First-principles data

crystal, space group, system, method, result, observed
HfTi2W, "Fm-3m, cubic", -, DFT (r2SCAN), density 10.80 g/cm³; cohesive energy 5.78 eV/atom; states at Fermi level 1.376 per eV per atom, -
Co23B6, "Fm-3m, cubic", -, DFT (r2SCAN), density 8.45 g/cm³; energy above competing phases 34 meV/atom; cohesive energy 5.11 eV/atom; states at Fermi level 0.78 per eV per atom, -
NaTa2Mo2C4F, "P4/nmm, tetragonal", -, DFT (r2SCAN), density 9.64 g/cm³; energy above competing phases 205 meV/atom; cohesive energy 6.68 eV/atom; states at Fermi level 0.34 per eV per atom, -
HfVCr, "Imma, orthorhombic", -, DFT (r2SCAN), density 9.75 g/cm³; energy above competing phases 32 meV/atom; cohesive energy 4.81 eV/atom; states at Fermi level 1.44 per eV per atom, -
LiFeSi2O6, P43, -, r2SCAN+U, density 2.61 g/cm³; energy above competing phases 51 meV/atom, -
Hf3N, "R-3m, rhombohedral", -, DFT (r2SCAN), density 13.25 g/cm³; energy above competing phases 79 meV/atom; cohesive energy 6.94 eV/atom; states at Fermi level 0.83 per eV per atom, -
Y2Pa3C7, I4/mmm, -, DFT (r2SCAN), density 8.66 g/cm³; energy above competing phases 57 meV/atom; cohesive energy 7.16 eV/atom; states at Fermi level 0.52 per eV per atom, -
NaCl-type GdN, -, -, r2SCAN+rVV10, density 9.33 g/cm³; energy above competing phases -509 meV/atom; cohesive energy 6.41 eV/atom; states at Fermi level 0.03 per eV per atom, "density = 9.14 g/cm³ (cubic, theoretical)"
Zr9O10, "Pnma, orthorhombic", -, DFT (r2SCAN), density 6.82 g/cm³; energy above competing phases 76 meV/atom; cohesive energy 7.15 eV/atom; states at Fermi level 0.01 per eV per atom, -
HfTi2In, "P4/mmm, tetragonal", -, DFT (r2SCAN), density 8.32 g/cm³; energy above competing phases 14 meV/atom; cohesive energy 4.71 eV/atom; states at Fermi level 0.77 per eV per atom, -
Sc2Ti2V3W5B8C4, "Amm2, orthorhombic", -, DFT (PBEsol), density 9.39 g/cm³; energy above competing phases 26 meV/atom; states at Fermi level 0.43 per eV per atom, -
SrZnO2, "Pnma, orthorhombic", -, DFT (r2SCAN), density 5.59 g/cm³; energy above competing phases -13 meV/atom; cohesive energy 4.56 eV/atom, -
Ti2Ta5V2Ge3C6, P63/mmc, -, DFT (r2SCAN), density 10.31 g/cm³; energy above competing phases 22 meV/atom; cohesive energy 7.10 eV/atom; states at Fermi level 0.41 per eV per atom, -
D022 TiAl3, "I4/mmm, tetragonal", -, DFT (r2SCAN), density 3.42 g/cm³; energy above competing phases 9 meV/atom; cohesive energy 4.30 eV/atom; states at Fermi level 0.39 per eV per atom, density = 3.4 g/cm³
CaCu2O4, "I4_1/a, tetragonal", -, DFT (r2SCAN), density 5.02 g/cm³; cohesive energy 4.51 eV/atom, -
Ti2N2S, "P-3m1, trigonal", treated as non-magnetic, vdW-DF-cx, density 4.34 g/cm³; states at Fermi level 0.053 per eV per atom, -
Zr2Ta2NbAl15, "I4mm, tetragonal", -, DFT (r2SCAN), density 5.29 g/cm³; cohesive energy 4.80 eV/atom; states at Fermi level 0.258 per eV per atom, -
Hf3InB4, "P-6m2, hexagonal", -, DFT (r2SCAN), density 11.18 g/cm³; energy above competing phases 11 meV/atom; cohesive energy 6.66 eV/atom; states at Fermi level 0.24 per eV per atom, -
Sr2BeSi2O7, "P-42_1m, tetragonal", -, DFT (r2SCAN), density 3.90 g/cm³; energy above competing phases 2 meV/atom; cohesive energy 6.27 eV/atom, -
rhombohedral LaAlO3, R-3c, -, DFT (r2SCAN), density 6.51 g/cm³; energy above competing phases -69 meV/atom; cohesive energy 6.83 eV/atom, density = 6.51 g/cm³ (rhombohedral perovskite)
ZnCr3O4, "Cm, monoclinic", -, DFT (r2SCAN), density 5.09 g/cm³; energy above competing phases 527 meV/atom; cohesive energy 4.42 eV/atom; states at Fermi level 0.21 per eV per atom, -
Bi2Re3O12, "P4/mmm, tetragonal", -, DFT (r2SCAN), density 8.73 g/cm³; energy above competing phases 5 meV/atom; cohesive energy 5.25 eV/atom; states at Fermi level 0.21 per eV per atom, -
ErIr2Pt, "P4/mmm, tetragonal", -, DFT (PBEsol), density 19.44 g/cm³; energy above competing phases 126 meV/atom; states at Fermi level 0.75 per eV per atom, -
Ti3Ta5C4, "P2_1, monoclinic", -, DFT (r2SCAN), density 11.22 g/cm³; energy above competing phases 24 meV/atom; cohesive energy 7.73 eV/atom; states at Fermi level 0.50 per eV per atom, -